{"compound": "NiIr₂RuSi₈", "space_group": "P2/m", "method": "DFT (r2SCAN)", "D(E) averaged from about 0.4 eV below to about 0.4 eV above EF [states/eV per atom]": 0.327}
{"compound": "CoThSi₃", "space_group": "I4mm", "system": "Ga_Si center (5-fold site), 1 of 15 replaced", "method": "DFT (r2SCAN)", "D(E) averaged from about 0.4 eV below to about 0.4 eV above EF [states/eV per atom]": 0.354}
{"compound": "BiTaSe4", "system": "sheet", "method": "WC", "D(E) averaged from about 0.4 eV below to about 0.4 eV above EF [states/eV per atom]": 0.303}
{"compound": "Al₃Co", "space_group": "P4/mmm", "system": "V_Co⁰ center, 32-atom host supercell", "method": "DFT (PBE)", "D(E) averaged from about 0.4 eV below to about 0.4 eV above EF [states/eV per atom]": 0.493}